DFT results

- tetragonal intermetallic SrIrGa6 (P4/mmm, #123): r2SCAN phonon energy at which the cumulative resistivity at 77 K reaches 50% of its total 10 meV
- rhombohedral Pt3Te2 (platinum telluride) (R32, #155): PBEsol with spin–orbit coupling phonon energy at which the cumulative resistivity at 77 K reaches 50% of its total 9.5 meV